Simulation summary

a free-standing (011) film of 8 cation layers cut from polar orthorhombic (Pca21) HfO2, polar axis c, with 1 HCl taken up on each face per 37 Å² cell by r²SCAN+rVV10 (remark: not checked against measurements; the bare film is only metastable; it may have no barrier to the lower form; sensitive to the arrangement of H; only metastable) → ΔIP vs. bare film (bulk VBM reference, mean of both surfaces) 2.02 eV
a free-standing (011) film of 8 cation layers cut from polar orthorhombic (Pca21) Hf0.5Zr0.5O2, polar axis c, Hf and Zr in alternate planes, with 3 H2O taken up on each face and 1 × (H⁺ taken off on the positive face and H⁺ added on the negative face) per 37 Å² cell by one-shot HSE06 on r²SCAN+rVV10 orbitals and geometries (remark: not checked against measurements; the bare film is only metastable; some molecules are loosely bound and turn easily; sensitive to the arrangement of H) → ΔIP vs. bare film (bulk VBM reference, mean of both surfaces) 0.12 eV